{"formula": "oxygen vacancy in a stack of a-Al₂O₃ between two TiN(001) electrodes", "case": "distance to the outermost electrode plane 6.8 Å, interface 2, in am-Al₂O₃, coordination 3 Al, sheet density 8.6×10¹³ cm⁻²", "xc": "HSE", "remark": "one site in one model; not checked against measurements", "scavenging energy to move this site's O into the electrode (negative if favourable) (on an inner site of the electrode's N, which is pushed towards the interface or into it) [eV]": 5.85}